Computed values

Task: estimate the scalar-relativistic MP2 result for a neutral O atom interacting with a neutral P atom in vacuum (lowest potential curve found, separated-atom asymptote set to zero) (remark: not checked against measurements).
Answer: interaction energy (0.8 Å apart) 67.99 eV, interaction energy (0.9 Å apart) 34.17 eV, interaction energy (1 Å apart) 14.68 eV, interaction energy (1.1 Å apart) 3.794 eV, interaction energy (1.2 Å apart) -2.033 eV and interaction energy (1.3 Å apart) -4.917 eV

Q: What does PBEsol give for interstitial F in rock-salt TiN (space group Fm-3m) (in the lowest form on its migration path) (remark: not checked against measurements)?
A: The isotropic principal value of the elastic dipole (positive if it expands the crystal) is 22.9 eV.

Q: What does scalar-relativistic PBE0 give for a neutral Ne atom interacting with a neutral Zn atom in vacuum (lowest potential curve found, separated-atom asymptote set to zero) (remark: not checked against measurements)?
A: The interaction energy (1.6 Å apart) is 3.531 eV, the interaction energy (1.8 Å apart) is 1.809 eV, the interaction energy (2 Å apart) is 0.982 eV, the interaction energy (2.2 Å apart) is 0.544 eV, the interaction energy (2.4 Å apart) is 0.300 eV and the interaction energy (2.6 Å apart) is 0.162 eV.

Task: estimate the HSE06 ΔSCF on r2SCAN+rVV10 geometries result for a surface Al atom (bonded to 3 O, and to F of the adsorbate; 0.3 Å above the adsorbate-free surface's top heavy atom) beside reacted CF3COOH (split into C2F3O2 (on Al) and H (on O)) on bare α-Al2O3(0001) (coverage 0.73 per nm²) (remark: its lab check passed, but had no case like this; other products may be lower).
Answer: core-level Al 2p3/2 binding-energy shift (relative to the substrate's own line) 0.48 eV

Task: estimate the HSE06 result for w-Al$_{0.83}$Sc$_{0.17}$N:La with La at 16.7% of cation sites (no applied stress, one SQS realization with cell contents Al$_{32}$Sc$_8$La$_8$N$_{48}$) (remark: this method missed its lab check).
Answer: calculated band gap (counting any defect levels) 3.4 eV

Task: estimate the ωB97M(2) with measured sublimation enthalpies and rev-vdW-DF2's formation energy of the solid result for the reaction NbBr5(g) + 7 SiH4(g) → NbSi2(s) + 5 SiH3Br(g) + 13/2 H2(g) (remark: the same calculation in ωB97M-V missed its lab check).
Answer: reaction enthalpy at 298 K -2.86 eV

Task: estimate the CCSD(T)//ωB97X-D3(BJ) result for the gas-phase dissociative ionization e⁻ + MgMe(NH2) → MgMe⁺ + NH2 + 2 e⁻ (remark: not checked against measurements).
Answer: thermochemical threshold energy at 0 K 10.24 eV

Q: What does rev-vdW-DF2//r2SCAN+rVV10 give for the reaction Si(nPr)(OMe)3 → Si(nPr)(OMe)2* + OMe* (Si(nPr)(OMe)3 = trimethoxy(propyl)silane) on hydroxylated ($\bar{1}$11) surface of monoclinic ZrO$_2$, with 4.5 bridging OH groups per nm² (1.33 nm² of surface per supercell) (remark: not checked against measurements)?
A: The reaction energy (from the separated reactants to the adsorbed products) is -1.50 eV.